{"formula": "triclinic Sb3As5O12", "sg": "P1", "xc": "rSCAN", "remark": "doubtful: it includes the strain energy of another functional's geometry", "energy of mixing from As2O3 and Sb2O3 in the P21/c structure [meV/atom]": 5.108}